First-principles data

In2BSbAs2 [Imm2], -1.5% biaxial strain in the (001) plane by GGA-PBEsol => mean atomic volume 23.9 A^3/atom
ordered Zr0.4Ti0.6N [C2/m, No. 12], under uniaxial strain of +3% in the [001] direction, other dimensions fixed by r²SCAN => DOS within ~0.2 eV of E_F 0.413 states/eV per atom, elastic strain energy 12.59 meV atom⁻¹, uniaxial stress σ (positive in tension) 12.96 GPa
Sr2FeBiO6 [P4/mmm], on the lattice of Sr2FeNbO6 by LAK => DOS within ~0.2 eV of E_F 0.064 states/eV per atom, spin polarization near the Fermi level 37.18 %, highest spin moment of any atom 4.012 μB
VReS3Se [P3m1, No. 156] by MACE-MPA-0 (machine-learned potential) (remark: doubtful: it includes the strain energy of another functional's geometry) => formation energy from the elements -0.49 eV per atom
CaZnO2 [P3m1, No. 156], at p = 0.5 GPa by CHGNet 0.3.0 (machine-learned potential) => bulk modulus B_0 96 GPa
La2Rh2In [P4/mbm] by rSCAN => DOS within ~0.2 eV of E_F 0.559 states/eV per atom
AlRhCo2 [P2/m], on the lattice of IrRhCo2 by GGA-PBEsol => total magnetic moment per atom 0.88 μ_B/atom
TiMoSe4 [P-6m2, No. 187] by PBE+D3(BJ) => density ρ 6.271 g/cm^3, mean nearest-neighbor separation 2.540 Å, unit-cell parameter a 3.356 Å, lattice parameter c 12.48 Å, average nearest-neighbor distance at the 6-coordinate Mo site 2.542 Å
GeSc2Te4 [I-4m2] by SevenNet-0 (machine-learned potential) => C44 13.83 GPa
Rh2NiCu2Al5 [C2/m, No. 12], uniaxial [010] strain of +0.8% by GGA-PBEsol => mean atomic volume 13.8 A^3/atom
chromium disilicide [P6422, No. 181], under uniaxial strain of +2.4% in the [0001] direction, other dimensions fixed by GGA-PBEsol => min. optical phonon freq. at Γ (imag. as negative) 202.6 cm^-1
Sb2FeAlO6 [C2/m, No. 12] by MACE-MPA-0 (machine-learned potential) => VRH shear modulus G 65.53 GPa, E_VRH 162.2 GPa, ν (Hill average) 0.238, longitudinal wave velocity of the polycrystalline aggregate 5.774 km/s, aggregate shear-wave velocity V_S 3.386 km/s, θ_D^el 484.6 K